Crystal, System, Method, Remark, Initial-state O 1s binding-energy shift (relative to its element's mean in the defect-free film) [eV], Initial-state O 1s binding-energy shift (relative to the same atom without the defect) [eV]
amorphous In-Zn oxide (In:Zn = 5:1), "O atom (bonded to 3 In; to 4 In without the defect; 2.77 Å from the defect) at an O vacancy (charge +2; the missing O was bonded to 4 In; nearest metals In at 2.4 Å, In at 2.4 Å, In at 2.6 Å, In at 2.7 Å and In at 3.6 Å)", r2SCAN, "not checked against measurements; a learned potential made the glass; without the cell's charged background, about 0.2 eV higher per unit of positive charge; with the core hole its sign may differ", 0.10, 0.33